Simulation summary

Q: What does r2SCAN+U give for orthorhombic BiFe2SbO6 (space group Cmc2_1)?
A: The largest atomic moment is 3.77 μB and the lead of parallel spins over the best other order is -157 meV per magnetic atom.

Q: What does r2SCAN+rVV10 give for MnGeS3 (space group P-4)?
A: The density is 3.30 g/cm³, the energy above competing phases is 16 meV/atom and the cohesive energy is 4.03 eV/atom.

Task: estimate the r2SCAN+rVV10 result for HgBeO2 (space group P42/mmc).
Answer: formation energy -1.46 eV/atom

Task: estimate the r2SCAN+rVV10 result for hexagonal Cr6SbSe5 (space group P-62m).
Answer: density 5.92 g/cm³, energy above competing phases 59 meV/atom, cohesive energy 3.80 eV/atom and states at Fermi level 0.27 per eV per atom

Q: What does HSEsol give for Rb2PbCl6 (space group Fm-3m)?
A: The magnetic moment is 0.00 μB/atom.

Q: What does DFT-r2SCAN give for monoclinic AuAlWO6 (space group C2/m)?
A: The volume is 12.8 Å³/atom.

Q: What does DFT-r2SCAN give for the trigonal ZnInSnSb3 (10-11) surface (space group P3m1)?
A: The surface energy is 0.45 J/m2.

Q: What does DFT-r2SCAN give for trigonal GaSi3 (space group P3)?
A: The density is 3.13 g/cm³, the energy above competing phases is 30 meV/atom, the cohesive energy is 4.18 eV/atom and the states at Fermi level is 0.06 per eV per atom.

Q: What does r2SCAN+rVV10 give for trigonal CoAlCrBSe6 (space group P-3) (remark: the magnetic order is undecided)?
A: The magnetic moment is 0.30 μB/atom.

Task: estimate the DFT-r2SCAN result for triclinic AlRhZrO5 (space group P-1).
Answer: magnetic moment 0.00 μB/atom

Q: What does DFT-r2SCAN give for hexagonal ZnAl3O5 (space group P6_322)?
A: The density is 4.02 g/cm³, the energy above competing phases is 158 meV/atom and the cohesive energy is 5.75 eV/atom.

Task: estimate the DFT-r2SCAN result for the trigonal Fe2Pd3CuAl6 (01-13) surface (space group P-3m1).
Answer: surface energy 1.57 J/m2

Task: estimate the r2SCAN+U result for orthorhombic Ni2PtO4 (space group Imma).
Answer: volume 11.0 Å³/atom

Task: estimate the DFT-r2SCAN result for tetragonal CrSe (space group P4/nmm).
Answer: formation energy -0.56 eV/atom

Q: What does DFT-r2SCAN give for Rh2Sn6Ge (space group P-3m1) (no spin)?
A: The density is 7.47 g/cm³, the cohesive energy is 4.02 eV/atom and the states at Fermi level is 0.256 per eV per atom.

Q: What does AFQMC on cohesion (with the RPA's size correction) give for scheelite-type SrMoO4 (space group I41/a)?
A: The cohesive energy by AFQMC is 5.87 eV per atom and the share of the cohesive energy that comes from correlation is 49 %.